DFT results

compound, symmetry, theory, result
FeCaSrGeO6, No. 129, r²SCAN, density of electronic states g(E) within roughly 0.4 eV on either side of the Fermi level 0.091 states/eV per atom; electron spin polarization in an energy window around E_F 50.99 %; largest local spin magnetic moment μ_spin 3.373 μ_B; relative energy vs. F-43m ordering -20.99 meV/atom
Ni2ZrSi3, No. 139, GGA-PBEsol, density of electronic states g(E) within roughly 0.4 eV on either side of the Fermi level 0.377 states/eV per atom